DFT results

We ran PBE on the (110) surface of Pb4SSe3 in P4/mmm, tetragonal (t_film = 6.0 Å) and found that its ionization energy is 4.35 eV.